In4GaAl2P7 in R3m, at 1 GPa
functional: PBEsol
calculated band gap: 0.9 eV

Bi2 Ni1 O6 Sn1 in R3, #146
functional: PBEsol0
calculated band gap: 4.5 eV

calcite (CaCO3)
functional: PW91
calculated band gap: 5.1 eV

Hf1 O6 Pb2 Zr1 in Pmm2, #25, +1.6% uniaxial strain along [001]
functional: HSE06@PBE
calculated band gap: 3.2 eV

Ge1 Mg4 O8 Si1 in P3m1, #156, +1.5% biaxial strain in the (10-10) plane
functional: PBEsol
calculated band gap: 3.8 eV

O6 Sn1 Sr2 Zr1 in P4/mmm, #123
functional: HSE06@PBE
calculated band gap: 5.1 eV

Ba2 Nb1 O6 Ti1 in P4/mmm, #123, at 10 GPa
functional: revPBE
calculated band gap: 0.0 eV

ordered AlTe0.5Se0.5 in R3m, #160
functional: LDA
calculated band gap: 0.8 eV

Al2 As4 In1 Sc1 in I4/mmm, #139
functional: PBEsol
calculated band gap: 0.0 eV

ordered Al0.5Ga0.5As in Pm, #6
functional: RPBE+D3
calculated band gap: 1.1 eV

ordered Zr0.75Ti0.25O2 in Amm2, #38
functional: mBJ
calculated band gap: 3.7 eV

SrCaCu2O4 in P4/mmm
functional: AM05
calculated band gap: 0.0 eV

Pb3 Se1 Si1 in P3m1, #156
functional: LDA (VWN)
calculated band gap: 0.0 eV

Co2HfSi2 in I4/mmm, at 4 GPa
functional: PBEsol
calculated band gap: 0.0 eV

Mo1 Pb2 in P6_222, #180
functional: LDA
calculated band gap: 0.0 eV

ordered Ge0.25Si0.75O2 in P-4m2, #115, at 6 GPa
functional: HSE06@PBE
calculated band gap: 6.9 eV